DFT results

| compound | space group | system | method | remark | result |
|---|---|---|---|---|---|
| CdZn3S3Se | Cm | -0.8% (001) biaxial strain | PET-MAD-S 1.6 (machine-learned potential) | - | strain-induced change in total energy 0.812 meV per atom; average in-plane stress (tensile positive) -0.767 GPa |
| PbMg2I6 | R3m | - | PBE+D3(BJ) | - | mh* (harmonic average over directions) 1.250 mₑ |
| PbCdO2 | P4/nmm | - | MACE-MPA-0 (machine-learned potential) | doubtful: it includes the strain energy of another functional's geometry | E_form -1.06 eV atom⁻¹ |
| MgZnO2 | P-6m2 | uniaxial [0001] strain of +1.6% | r²SCAN | - | strain-induced change in total energy 1.322 meV per atom; uniaxial stress (tension positive) 2.492 GPa |